the reaction Al(CH3)3F* + MoF5* → Al(CH3)2F* + Mo(CH3)F5* on Mo(321) by harmonic transition-state theory on r2SCAN+rVV10//rev-vdW-DF2 (remark: the same calculation in rev-vdW-DF2 missed its lab check on barriers; the barrier may be far too high, as the path may not begin at the reactant's lowest pose; only an estimate, as no saddle converged) -> log₁₀(k_−1/s⁻¹), reverse step, per site with θ = 1 for each reacting adsorbate, T = 300 °C 6.4